acidic hydrolysis of the SiC or SiCO cluster model SiF3-CH2SiH3 at its Si–C bond by H3O⁺ in the aqueous phase, 3 further explicit waters, etchant at 1 mol/L, associative path by ωB97M-V/C-PCM//B3LYP-D4 (remark: this method missed its lab check; in ωB97M-V/SMD it lies below a neighboring minimum, so is no barrier from that side; the vibrations don't confirm a saddle; probably too high, as the hydronium must stay beside the bond) -> Gibbs free energy of the first transition state (Si-O bond formation) relative to the separated reactants at 25 °C 77.1 kJ/mol
TaNF3* decomposition to TaF3* + N* on the N termination of ε-TaN(10-11) by harmonic transition-state theory on r2SCAN+rVV10//rev-vdW-DF2 (remark: the same calculation in rev-vdW-DF2 missed its lab check on barriers) -> log10(kf/s⁻¹) at 200 °C -32.1, log10(kf/s⁻¹) at 300 °C -24.2, log10(kf/s⁻¹) at 400 °C -18.7, log10 of the reverse reaction rate per site in s⁻¹ at unit coverages and 300 °C -16.1
Si3N4 [P63/m], β-Si3N4-type structure, in tension along [10-11], other stresses relaxed by PBEsol -> true stress at 1% tensile strain 3.02 GPa, true stress at 2.5% tensile strain 7.64 GPa, true stress at 5% tensile strain 15.4 GPa, true stress at 7.5% tensile strain 23.2 GPa, true stress at 10% tensile strain 30.9 GPa, true stress at 12.5% tensile strain 38.2 GPa
SiClI2* -> SiClI* + I* on IrSi(011) with Si termination, in the b < a < c setting by r2SCAN+rVV10//rev-vdW-DF2 (remark: not checked against measurements) -> reaction energy for separately adsorbed reactants and products -0.83 eV
Si(111) with one H on each top Si atom, etch step (*Si)SiCl3 + Cl(g) → *Si• + SiCl4(g) (Cl• breaking the last Si-Si back bond; once the site has reacted with 2 HCl), 1.15 nm² cell by r2SCAN+rVV10 (remark: this method missed its lab check on barriers; a barrierless path may exist; its electronic state is in doubt; semilocal DFT tends to lower or remove radicals' barriers; the path was followed in a higher electronic state; without the halogen atom's spin-orbit coupling) -> ETS relative to the separated reactants -0.03 eV
an adatom of Te on free-standing monolayer 2H-MoS2 by rev-vdW-DF2 (remark: not checked against measurements) -> ΔHf (neutral, Δμ_Te = 0, bulk Te reference) 1.42 eV
gas-phase dissociative electron attachment e⁻ + IrCp(PF3) → Ir(PF3)⁻ + Cp by B2GP-PLYP-D3(BJ)//ωB97X-D3(BJ) (remark: not checked against measurements; a ground state's spin is unsure) -> thermodynamic energy threshold E_thr at 0 K 1.87 eV
Ti vacancy in a stack of monoclinic HfO2(001) between Ti3AlC(001) electrodes, in the electrode's outer plane at interface 1, at a site bonded to 4 Al + 1 C + 1 O, 7.5×10¹³ per cm² by LAK (remark: one site in one model; includes another atom's leaving its site; far spins add noise; not checked against measurements) -> formation energy at the electrode's Fermi level (against hcp Ti) 2.78 eV
hydroxylated (101) face of α-cristobalite (SiO2) bearing 4.9 Q³ silanols per nm², etch step (*O)SiF3 + CF2(g) → SiF3-CF2-*O (CF2 inserting into the Si-O back bond; once the site has reacted with 2 HF), 1.63 nm² cell by r2SCAN+rVV10 -> pre-reaction highest occupied energy level of the slab with respect to vacuum -8.26 eV, lowest unoccupied level of the slab relative to the vacuum level before reaction -1.62 eV, outward dipole moment of the cell at the TS relative to the unreacted surface -0.03 e Å
gaseous BF3(PMe3)⁺, doublet, in loosely held pieces, cation of: trifluoro(trimethylphosphine)boron by ωB97X-D3(BJ) -> shortest B–F distance 1.302 Å, d(B–P) 3.803 Å
reaction of adsorbed SiH4 with adsorbed Cl to give adsorbed SiH3 and HCl on silicon-terminated PtSi(011) (lattice constants b < a < c) by r2SCAN+rVV10//rev-vdW-DF2 (remark: the same calculation in rev-vdW-DF2 missed its lab check; a lower path, on which other bonds change too, may exist) -> activation energy Ea (reference: reactants adsorbed separately) 1.39 eV
bare (100) surface of MgO, etch step *OH + *OH → *O + H2O(g) (H2O forming from OH and a neighbouring OH; once the site has reacted with 2 HBr), 1.41 nm² cell by r2SCAN+rVV10 (remark: not checked against measurements; a higher saddle may lie on the way; the initial surface may have a lower form; the saddle covers only a later part of the step) -> ΔE‡ 1.60 eV, largest forward energy span between any two states of the reaction profile, including desorption 1.99 eV